Calculated properties

## Ba-Zn-Bi compound BaZn2Bi2 (P-3m1)
HSE06 results
remark: doubtful: it includes the strain energy of another functional's geometry
enthalpy of formation: -0.47 eV atom⁻¹

## In-Sn compound InSn5 (Cmmm)
LDA results
remark: doubtful
electronic density of states near the Fermi level (within about 0.2 eV): 0.500 states/eV per atom

## CrMn2Ga (P4/mmm), (110) surface, 8.0 Å film
r2SCAN results
remark: doubtful
workfunction: 4.34 eV

## Mo8CP3 (P422)
HSE06 results
theoretical band-gap energy: 0.00 eV

## (11-20)-oriented Mo4GaGeC2 surface (P-6m2), 6.2-Å-thick slab
r2SCAN results
workfunction: 4.10 eV

## Sc3Ru2Cu (P4/mmm)
HSE06 results
electronic density of states near the Fermi level (within about 0.2 eV): 0.426 states/eV per atom

## LiAlP2S6 (C2/c), 2D slab, 1L
rev-vdW-DF2 results
electron affinity (EA): 3.82 eV

## Cs2Ca2PAs (P4mm)
SCAN0 results
theoretical maximum gap around the Fermi energy: 3.194 eV
theoretical energy gap between occupied and unoccupied states: 3.194 eV